DFT (r2SCAN) gives an extra C atom in amorphous Ta75Si25 (in one cell, at the most stable site, with nearby atoms Ta 2.15, Ta 2.16, Ta 2.17, Ta 2.18, Ta 2.28, Ta 2.36 Å away) (remark: a most stable site has a host atom moved to another place, and a lower one may have been missed; a learned potential made the glass) a ν_min of the three C modes (host fixed) of 475 cm⁻¹, a middle of the three C normal-mode frequencies in a rigid host of 636 cm⁻¹ and a highest of the three local vibrational mode (LVM) frequencies of C in the frozen host of 669 cm⁻¹.